Simulation summary

Calculations on the gas-phase ion-pair formation e⁻ + La(NH2)(NEtMe)2 → La(NEtMe)2⁺ (rearranged) + NH2⁻ + e⁻ with r2SCAN-D4//ωB97X-D3(BJ) (remark: not checked against measurements) yield a thermochemical threshold energy at 0 K of 7.74 eV.

Calculations on the gas-phase ion-pair formation e⁻ + Ni(OH)(iPr-amd) → Ni(iPr-amd)⁺ + OH⁻ + e⁻ (iPr-amd: N,N'-diisopropylacetamidinato) with r2SCAN-D4//ωB97X-D3(BJ) (remark: not checked against measurements) yield a thermochemical threshold energy at 0 K of 8.42 eV.

With CCSD(T)//ωB97X-D3(BJ), we obtain for the gas-phase DEA pathway of NbF5(NH3) with NbF5⁻ as the ionic fragment and NH3 as the neutral fragment (remark: not checked against measurements) a thermochemical threshold energy at 0 K of -0.67 eV.

With CCSD(T)//ωB97X-D3(BJ), we obtain for the gas-phase dissociative electron attachment e⁻ + RhCp(N2) → RhCp⁻ + N2 (remark: not checked against measurements; some of this molecule's thresholds have a large triples correction; a ground state's spin is unsure) a thermochemical threshold energy at 0 K of 0.10 eV.

With r2SCAN-D4//ωB97X-D3(BJ), we obtain for the gas-phase dissociative electron attachment e⁻ + VEt4 → VEt3⁻ (rearranged) + C2H5 (remark: not checked against measurements) a thermochemical threshold energy at 0 K of 1.29 eV.

With CCSD(T)//ωB97X-D3(BJ), we obtain for the gas-phase dissociative ionization e⁻ + Mo(NMe2) → Mo + NMe2⁺ (rearranged) + 2 e⁻ (remark: not checked against measurements) a thermochemical threshold energy at 0 K of 7.97 eV.

With CCSD(T)//ωB97X-D3(BJ), we obtain for the gas-phase ion-pair formation e⁻ + La(iPrCp) → La⁺ + iPrCp⁻ + e⁻ (remark: not checked against measurements; a ground state's spin is unsure; an atom's spin-orbit lowering may be too small) a thermochemical threshold energy at 0 K of 7.97 eV.

With r2SCAN-D4//ωB97X-D3(BJ), we obtain for the gas-phase ion-pair formation e⁻ + Hf(NMe2)3(OAc) → Hf(NMe2)2(OAc)⁺ + NMe2⁻ + e⁻ (remark: not checked against measurements) a thermochemical threshold energy at 0 K of 8.42 eV.

With CCSD(T)//ωB97X-D3(BJ), we obtain for the gas-phase ion-pair dissociation e⁻ + Ge(GeH3)Cl3 → Ge(GeH3)Cl2⁺ + Cl⁻ + e⁻ (remark: not checked against measurements) a thermochemical threshold energy at 0 K of 7.85 eV.

Calculations on the gas-phase ion-pair formation e⁻ + RhCp(CO)(thf) → RhCp(thf)⁻ (as loosely held pieces) + CO⁺ + e⁻ (thf: tetrahydrofuran) with PBE0-D3(BJ)//ωB97X-D3(BJ) (remark: not checked against measurements; a ground state's spin is unsure) yield a thermochemical threshold energy at 0 K of 16.06 eV.

With PBE0-D3(BJ)//ωB97X-D3(BJ), we obtain for the gas-phase dissociative electron attachment e⁻ + TaCl4(hfac) → TaCl4 + hfac⁻ (hfac: hexafluoroacetylacetonato) (remark: not checked against measurements) a thermochemical threshold energy at 0 K of 0.17 eV.

Calculations on the gas-phase ion-pair dissociation e⁻ + SbH2(NiPr2) → SbH(NiPr2)⁺ + H⁻ + e⁻ with PBE0-D3(BJ)//ωB97X-D3(BJ) (remark: not checked against measurements) yield a thermochemical threshold energy at 0 K of 8.38 eV.

With B2GP-PLYP-D3(BJ)//ωB97X-D3(BJ), we obtain for the gas-phase dissociative electron attachment e⁻ + MoCl4(thf)2 → MoCl3(thf)2 + Cl⁻ (thf: tetrahydrofuran) (remark: not checked against measurements) a thermochemical threshold energy at 0 K of -0.48 eV.

With CCSD(T)//ωB97X-D3(BJ), we obtain for the gas-phase ion-pair formation e⁻ + InMe2(SiMe3) → InMe(SiMe3)⁺ + CH3⁻ + e⁻ (remark: not checked against measurements) a thermochemical threshold energy at 0 K of 8.02 eV.

With PBE0-D3(BJ)//ωB97X-D3(BJ), we obtain for gas-phase DI of M = Sc(iPr)Cl2, e⁻ + M → ScCl2 + iPr⁺ + 2 e⁻ (remark: not checked against measurements) a thermochemical threshold energy at 0 K of 10.07 eV.

Calculations on the loss of F⁻ from HfF4(OH2) on gas-phase electron attachment to leave neutral HfF3(OH2) with CCSD(T)//ωB97X-D3(BJ) (remark: not checked against measurements) yield a thermochemical threshold energy at 0 K of 3.66 eV.

Calculations on the gas-phase dissociative electron attachment e⁻ + Te(tBu)Cl → Te(tBu)⁻ + Cl with CCSD(T)//ωB97X-D3(BJ) (remark: not checked against measurements) yield a thermochemical threshold energy at 0 K of 0.86 eV.

With CCSD(T)//ωB97X-D3(BJ), we obtain for the gas-phase dissociative ionization e⁻ + SnCl2(SMe2) → SnCl(SMe2) + Cl⁺ + 2 e⁻ (remark: not checked against measurements) a thermochemical threshold energy at 0 K of 16.92 eV.

With r2SCAN-D4//ωB97X-D3(BJ), we obtain for the gas-phase dissociative ionization e⁻ + Ni(OH)(iPr-amd) → Ni(iPr-amd)⁺ + OH + 2 e⁻ (iPr-amd: N,N'-diisopropylacetamidinato) (remark: not checked against measurements) a thermochemical threshold energy at 0 K of 10.03 eV.

Calculations on the gas-phase dissociative electron attachment e⁻ + SiCl3(hfac) → SiCl3 + hfac⁻ (hfac: hexafluoroacetylacetonato) with PBE0-D3(BJ)//ωB97X-D3(BJ) (remark: not checked against measurements) yield a thermochemical threshold energy at 0 K of 0.00 eV.

With CCSD(T)//ωB97X-D3(BJ), we obtain for the electron-induced ion-pair dissociation of gaseous ZrCl4(AsH3) into AsH3⁺ and ZrCl4⁻ (remark: not checked against measurements) a thermochemical threshold energy at 0 K of 8.40 eV.

With CCSD(T)//ωB97X-D3(BJ), we obtain for the gas-phase ion-pair formation e⁻ + Al(NEtMe)2 → Al(NEtMe)⁺ + NEtMe⁻ + e⁻ (remark: not checked against measurements) a thermochemical threshold energy at 0 K of 9.22 eV.

With CCSD(T)//ωB97X-D3(BJ), we obtain for the gas-phase dissociative ionization e⁻ + BMe2(acac) → BMe(acac)⁺ + CH3 + 2 e⁻ (acac: acetylacetonato) (remark: not checked against measurements) a thermochemical threshold energy at 0 K of 8.15 eV.

Calculations on the gas-phase dissociative ionization e⁻ + MoCpBr2 → MoCpBr⁺ + Br + 2 e⁻ with CCSD(T)//ωB97X-D3(BJ) (remark: not checked against measurements) yield a thermochemical threshold energy at 0 K of 9.89 eV.

Calculations on the gas-phase dissociative electron attachment e⁻ + WCl5(OSiMe3) → WCl4(OSiMe3)⁻ + Cl with B2GP-PLYP-D3(BJ)//ωB97X-D3(BJ) (remark: not checked against measurements) yield a thermochemical threshold energy at 0 K of -0.18 eV.

With r2SCAN-D4//ωB97X-D3(BJ), we obtain for the gas-phase dissociative ionization e⁻ + In(OH)(Me-amd)2 → In(Me-amd)2 + OH⁺ + 2 e⁻ (Me-amd: N,N'-dimethylacetamidinato) (remark: not checked against measurements) a thermochemical threshold energy at 0 K of 16.76 eV.

With CCSD(T)//ωB97X-D3(BJ), we obtain for the gas-phase ion-pair formation e⁻ + SbCl2(NHtBu) → SbCl(NHtBu)⁺ + Cl⁻ + e⁻ (remark: not checked against measurements) a thermochemical threshold energy at 0 K of 6.69 eV.

With r2SCAN-D4//ωB97X-D3(BJ), we obtain for the gas-phase dissociative ionization e⁻ + Fe(iPr-amd)2 → Fe(iPr-amd) + iPr-amd⁺ (rearranged) + 2 e⁻ (iPr-amd: N,N'-diisopropylacetamidinato) (remark: not checked against measurements; a ground state's spin is unsure) a thermochemical threshold energy at 0 K of 9.84 eV.

With ωB97M-V//ωB97X-D3(BJ), we obtain for the gas-phase dissociative electron attachment e⁻ + BCl2(hmds) → BCl(hmds) + Cl⁻ (hmds: bis(trimethylsilyl)amido) (remark: not checked against measurements) a thermochemical threshold energy at 0 K of 1.47 eV.

With ωB97M-V//ωB97X-D3(BJ), we obtain for the gas-phase ion-pair formation e⁻ + Mo(vtms)(CO)5 → Mo(vtms)(CO)4⁻ + CO⁺ + e⁻ (vtms: vinyltrimethylsilane) (remark: not checked against measurements) a thermochemical threshold energy at 0 K of 14.00 eV.

Calculations on the gas-phase dissociative ionization e⁻ + PtF(acac) → Pt(acac)⁺ + F + 2 e⁻ (acac: acetylacetonato) with PBE0-D3(BJ)//ωB97X-D3(BJ) (remark: not checked against measurements) yield a thermochemical threshold energy at 0 K of 11.34 eV.

With ωB97M-V//ωB97X-D3(BJ), we obtain for the gas-phase dissociative electron attachment e⁻ + V(NtBu)Br3 → V(NtBu)Br2⁻ + Br (remark: not checked against measurements; far from the other functionals; the double hybrid and the other functionals disagree) a thermochemical threshold energy at 0 K of 0.00 eV.